LaMnCrO6 (space group P-31c) | r2SCAN+U | electrons per atom (filled shells, La 5d): 1.0 | band centre from the valence band top (filled shells, La 5d): -3.42 eV | electrons per atom (filled shells, La 4f): 0.2 | band centre from the valence band top (filled shells, La 4f): -2.31 eV | electrons per atom (filled shells, Mn 3d): 4.8 | band centre from the valence band top (filled shells, Mn 3d): -4.09 eV
LaMgIrSi2 (space group I-4m2, No. 119) | DFT-r2SCAN | states at the Fermi level per eV per atom of its element (La 5d): 0.58 | states at the Fermi level per eV per atom of its element (La 4f): 0.052 | states at the Fermi level per eV per atom of its element (Ir 5d): 0.59 | states at the Fermi level per eV per atom of its element (Si 3p): 0.24
TiNb3C2As2 (space group P3m1) | DFT-r2SCAN | unscreened plasma energy of free electrons: 4.04 eV | least unscreened plasma energy over polarisations: 3.84 eV | lowest plasmon: 20.79 eV | sunlight absorbed by an opaque piece: 45 % | daylight through a 10 nm film: 24 % | width of hyperbolic range: 0.00 eV
Sc4Ta2Al3C3 (space group C2/c, No. 15) | DFT-r2SCAN | formation energy: -0.63 eV/atom